DFT results

ScCo (B2) (Co richness: 0.7); VASP (PBEsol); relative surface area of {100} faces: 54.2 %; mean work function: 3.26 eV; averaged surface stress: 0.957 N/m
YAg (B2) (Ag richness: 0.2); our DFT code (PBE, five facets); relative surface area of {100} faces: 12.2 %; mean work function: 3.23 eV; averaged surface stress: 0.757 N/m
HfRu (B2) (Ru richness: 0.9); PBE surface energies in the Wulff construction; relative surface area of {100} faces: 0.0527 %; dominant-facet area fraction: 52.4 %
TaMo (B2) at Mo richness 0.5; PBE surface energies in the Wulff construction; relative surface area of {100} faces: 9.11 %